Computed values

With GGA-PBEsol, we obtain for MgCd₂S₃ (space group P3̄m1) (+3% biaxial strain in the (0001) plane) an E_strained − E_unstrained of 14.46 meV/atom and a mean in-plane stress σ_∥ (positive = tensile) of 3.940 GPa.
With MACE-MPA-0 (machine-learned potential), we obtain for fluorite-type nickel disilicide (-1% biaxial strain in the (001) plane) an E_strained − E_unstrained of 1.608 meV/atom and a mean in-plane stress σ_∥ (positive = tensile) of -1.924 GPa.